Calculated properties

c-silicon, C–B complex (C_i–B_Si), charge 0, spin 1/2, about C2v symmetry, nucleus: Si with 4 Si at 2.34 to 2.36 Å, 3.37 Å from the atom with the most spin, mean of 4 alike
functional: HSE06
Voronoi spin population of the atom: 0.026 electrons
Ns↑ − Ns↓ in the atom's PAW sphere: 0.003 electrons
Np↑ − Np↓ in the atom's PAW sphere: 0.008 electrons
d-projected spin magnetization within the atom's PAW sphere: 0.001 electrons

monoclinic HfO2 (space group P21/c), W on Hf's site, charge -1, spin 3/2, about C1 symmetry, nucleus: Hf with 7 O at 2.04 to 2.24 Å, 3.15 Å from the atom with the most spin
functional: HSE06
Voronoi spin population of the atom: 0.007 electrons
Ns↑ − Ns↓ in the atom's PAW sphere: 0.001 electrons
d-projected spin magnetization within the atom's PAW sphere: 0.005 electrons

4H-SiC (space group P63mc), F on C's site next to interstitial N, 4H polytype, charge +1, spin 1/2, on the hexagonal site of C, about Cs symmetry, nucleus: Si with 4 C at 1.88 to 1.90 Å, 3.02 Å from the atom with the most spin, mean of 2 alike
functional: HSE06
remark: a lower, rearranged state exists
Voronoi spin population of the atom: 0.000 electrons

quartz (silica) (space group P3221), Cu on the Si site, charge -2, spin 1/2, about C2 symmetry, nucleus: Si with 4 O at 1.59 to 1.62 Å, 5.94 Å from the atom with the most spin, mean of 2 alike
functional: r2SCAN on HSE06 geometries
Voronoi spin population of the atom: 0.000 electrons

beta-silicon nitride, P on the N site, charge +1, spin 1/2, on the N site with 3 Si at a mean 1.73 Å, about C3h symmetry, nucleus: Si with 4 N at 1.72 to 1.74 Å, 3.97 Å from the atom with the most spin, mean of 6 alike
functional: r2SCAN on HSE06 geometries
remark: this charge is never the stable one
Voronoi spin population of the atom: 0.000 electrons